Calculated properties

Formula & Symmetry & Functional & Result \\
\hline
NiSnF6 & C2/m & r2SCAN+U & electrons per atom (filled shells, Ni 3d) 8.1; band centre from the valence band top (filled shells, Ni 3d) -1.34 eV; electrons per atom (filled shells, Sn 5s) 0.5; band centre from the valence band top (filled shells, Sn 5s) -6.90 eV; electrons per atom (filled shells, Sn 5p) 0.6; band centre from the valence band top (filled shells, Sn 5p) -4.24 eV \\
C$_{8}$H$_{4}$KNO$_{2}$ & P2$_{1}$/c & r2SCAN+rVV10 & electrons per atom (filled shells, K 3p) 6.0; band centre from the valence band top (filled shells, K 3p) -11.27 eV; electrons per atom (filled shells, C 2p) 2.6; band centre from the valence band top (filled shells, C 2p) -4.63 eV; electrons per atom (filled shells, O 2p) 4.7; band centre from the valence band top (filled shells, O 2p) -2.87 eV \\
TlCdPuBr$_{6}$ & P-31c & r2SCAN+U & electrons per atom (filled shells, Pu 5f) 5.2; band centre from the valence band top (filled shells, Pu 5f) -0.57 eV; electrons per atom (filled shells, Br 4p) 5.4; band centre from the valence band top (filled shells, Br 4p) -1.95 eV \\
C$_{9}$H$_{10}$EuNO$_{12}$ & P-1 & r2SCAN+rVV10 & electrons per atom (filled shells, Eu 4f) 6.2; band centre from the valence band top (filled shells, Eu 4f) -0.89 eV; electrons per atom (filled shells, C 2p) 2.2; band centre from the valence band top (filled shells, C 2p) -5.20 eV; electrons per atom (filled shells, O 2p) 4.8; band centre from the valence band top (filled shells, O 2p) -3.18 eV \\
Rb$_{2}$Pu$_{3}$O$_{8}$(SeO$_{3}$)$_{2}$ & P-1 & r2SCAN+U & electrons per atom (filled shells, Rb 4p) 6.0; band centre from the valence band top (filled shells, Rb 4p) -9.00 eV; electrons per atom (filled shells, Pu 6d) 1.6; band centre from the valence band top (filled shells, Pu 6d) -3.71 eV; electrons per atom (filled shells, Pu 5f) 4.8; band centre from the valence band top (filled shells, Pu 5f) -2.04 eV \\
Hf$_{2}$AlGe & P2$_{1}$/m & r²SCAN & electrons per atom (filled shells, Ge 4p) 3.0; band centre from the Fermi level (filled shells, Ge 4p) -3.64 eV \\
RbHgInI$_{2}$ & C2/m & r2SCAN+rVV10 & electrons per atom (filled shells, In 5p) 1.4; electrons per atom (filled shells, I 5p) 5.5; band centre from the valence band top (filled shells, I 5p) -2.33 eV \\
cobaltite (CoAsS) & - & r²SCAN & electrons per atom (filled shells, Co 3d) 7.9; band centre from the valence band top (filled shells, Co 3d) -1.41 eV; electrons per atom (filled shells, As 4s) 1.7; band centre from the valence band top (filled shells, As 4s) -10.56 eV; electrons per atom (filled shells, As 4p) 3.3; band centre from the valence band top (filled shells, As 4p) -3.40 eV \\
Ag$_{2}$MnCr$_{2}$S$_{6}$ & C2/m & r²SCAN & electrons per atom (filled shells, Ag 4d) 9.8; band centre from the valence band top (filled shells, Ag 4d) -3.69 eV; electrons per atom (filled shells, Mn 3d) 5.2; band centre from the valence band top (filled shells, Mn 3d) -3.57 eV; electrons per atom (filled shells, Cr 3d) 4.7; band centre from the valence band top (filled shells, Cr 3d) -2.21 eV \\
TiNi$_{4}$Ga$_{3}$ & P4/mmm & r²SCAN & electrons per atom (filled shells, Ga 4p) 2.5; band centre from the Fermi level (filled shells, Ga 4p) -4.31 eV \\
Ca$_{6}$Pd$_{5}$Sn & Immm & r²SCAN & electrons per atom (filled shells, Pd 4d) 9.7; band centre from the Fermi level (filled shells, Pd 4d) -2.59 eV; electrons per atom (filled shells, Sn 5s) 1.7; band centre from the Fermi level (filled shells, Sn 5s) -7.16 eV; electrons per atom (filled shells, Sn 5p) 3.7; band centre from the Fermi level (filled shells, Sn 5p) -1.83 eV \\
Au$_{2}$Sb & Cmcm & r²SCAN & electrons per atom (filled shells, Au 5d) 9.7; band centre from the Fermi level (filled shells, Au 5d) -4.59 eV; electrons per atom (filled shells, Sb 5s) 1.8; band centre from the Fermi level (filled shells, Sb 5s) -9.37 eV; electrons per atom (filled shells, Sb 5p) 3.4; band centre from the Fermi level (filled shells, Sb 5p) -3.67 eV \\